Calculated properties

Formula & Space group & Theory & Remark & Result \\
\hline
YLa₃Ba₃O₉ & R3 & r2SCAN+D3(BJ) & - & directional harmonic mean hole mass ⟨1/mh*⟩⁻¹ 1.563 m_e \\
KLi2Sb & R3m & MVS & doubtful & directional harmonic mean hole mass ⟨1/mh*⟩⁻¹ 0.477 m_e \\
InAsO4 & I41/amd & GGA-PBEsol & - & directional harmonic mean hole mass ⟨1/mh*⟩⁻¹ 2.640 m_e; VRH shear modulus G 55.37 GPa; VRH Young's modulus 146.8 GPa; second-order elastic constant C11 211.7 GPa; second-order elastic constant C12 53.47 GPa \\
PbSi₄C₅ & Imm2 & AK13 & - & directional harmonic mean hole mass ⟨1/mh*⟩⁻¹ 0.750 m_e \\